Calculated properties

LiYBr4 (space group C2/m, no. 12) was studied in GAM (remark: doubtful), where its conduction-band effective mass equals 1.15 m_e.
W4SeS3Te4 (space group Cm, no. 8) was studied in r²SCAN+D3(BJ) (remark: doubtful), where its conduction-band effective mass equals 0.57 m_e.
GaAlB2N4 (space group R3m, no. 160) was studied in DFT (PBEsol), where its conduction-band effective mass equals 0.41 m_e.
Within HSE06+D3(BJ), GeGaAsTe (space group P3m1, no. 156) is found to have a conduction-band effective mass of 0.19 m_e.
CdTiSO6 (space group P312, no. 149) was studied in DFT (r2SCAN), where its conduction-band effective mass equals 0.61 m_e.
Li2BeSi (space group F-43m, no. 216) was studied in DFT (r2SCAN), where its conduction-band effective mass equals 0.41 m_e.
Cs2KRbAu2P2 (space group Pm, no. 6) was studied in r²SCAN+D3(BJ)-ATM, where its conduction-band effective mass equals 0.37 m_e.
Within DFT (r2SCAN), Cs2Sr2BiAs (space group P4mm, no. 99) is found to have a conduction-band effective mass of 0.21 m_e.
Within TASK, SbTaO4 (space group Pnc2) is found to have a conduction-band effective mass of 2.22 m_e.
MgZn3Se2Te2 (space group Pm, no. 6) was studied in DFT (PBEsol), where its conduction-band effective mass equals 0.11 m_e.
Na2ScAsS4 (space group P2/m, no. 10) was studied in DFT (r2SCAN), where its conduction-band effective mass equals 0.31 m_e.
Within DFT (r2SCAN), InAl2P2As (space group I-4m2, no. 119) (remark: doubtful) is found to have a conduction-band effective mass of 0.34 m_e.